DFT results

## interface of Cd0.5Zn0.5Se with Cd0.625Mg0.375S0.6875Se0.1875Te0.125 grown on InP(001)
HSE06 + SOC results
conduction band offset of Cd0.625Mg0.375S0.6875Se0.1875Te0.125 with respect to Cd0.5Zn0.5Se: 0.186 eV
valence band offset of Cd0.5Zn0.5Se with respect to Cd0.625Mg0.375S0.6875Se0.1875Te0.125: 0.266 eV
calculated band gap of Cd0.5Zn0.5Se: 1.75 eV
calculated band gap of Cd0.625Mg0.375S0.6875Se0.1875Te0.125: 2.20 eV

## interface of germanium with Ge0.4375Si0.5625 grown on Ge0.4375Si0.5625(001)
HSE06 + SOC results
conduction band offset of Ge0.4375Si0.5625 with respect to Ge: -0.281 eV
valence band offset of Ge with respect to Ge0.4375Si0.5625: 0.590 eV
calculated band gap of Ge: 0.672 eV
calculated band gap of Ge0.4375Si0.5625: 0.981 eV

## interface of Ga0.1875Al0.8125As with Ga0.6875In0.3125P grown on GaAs(001)
HSE06 + SOC results
conduction band offset of Ga0.6875In0.3125P with respect to Ga0.1875Al0.8125As: 0.0418 eV
valence band offset of Ga0.1875Al0.8125As with respect to Ga0.6875In0.3125P: -0.0489 eV
calculated band gap of Ga0.1875Al0.8125As: 1.97 eV
calculated band gap of Ga0.6875In0.3125P: 1.96 eV

## interface of In0.8125Ga0.1875As0.75Sb0.25 with gallium antimonide grown on GaSb(001)
HSE06 + SOC results
conduction band offset of GaSb with respect to In0.8125Ga0.1875As0.75Sb0.25: 0.782 eV
valence band offset of In0.8125Ga0.1875As0.75Sb0.25 with respect to GaSb: -0.345 eV
calculated band gap of In0.8125Ga0.1875As0.75Sb0.25: 0.153 eV
calculated band gap of GaSb: 0.589 eV

## interface of In0.25Ga0.75As0.1875Sb0.8125 with gallium antimonide grown on GaSb(001)
HSE06 + SOC results
conduction band offset of GaSb with respect to In0.25Ga0.75As0.1875Sb0.8125: 0.293 eV
valence band offset of In0.25Ga0.75As0.1875Sb0.8125 with respect to GaSb: -0.0391 eV
calculated band gap of In0.25Ga0.75As0.1875Sb0.8125: 0.335 eV
calculated band gap of GaSb: 0.589 eV

## interface of In0.4375Al0.125Ga0.4375P with Ga0.5In0.5P grown on GaAs(001)
HSE06 + SOC results
conduction band offset of Ga0.5In0.5P with respect to In0.4375Al0.125Ga0.4375P: -0.141 eV
valence band offset of In0.4375Al0.125Ga0.4375P with respect to Ga0.5In0.5P: -0.0478 eV
calculated band gap of In0.4375Al0.125Ga0.4375P: 2.13 eV
calculated band gap of Ga0.5In0.5P: 1.94 eV

## GaAs/Al0.4375Ga0.5625As0.6875P0.3125 on GaAs(001)
HSE06 + SOC results
conduction band offset of Al0.4375Ga0.5625As0.6875P0.3125 with respect to GaAs: 0.241 eV
valence band offset of GaAs with respect to Al0.4375Ga0.5625As0.6875P0.3125: 0.338 eV
calculated band gap of GaAs: 1.30 eV
calculated band gap of Al0.4375Ga0.5625As0.6875P0.3125: 1.88 eV

## interface of Hg0.25Cd0.6875Mg0.0625Te with indium antimonide grown on In0.75Ga0.25Sb(110)
HSE06 + SOC results
remark: this method failed a lab check: barrier for electrons
conduction band offset of InSb with respect to Hg0.25Cd0.6875Mg0.0625Te: -0.166 eV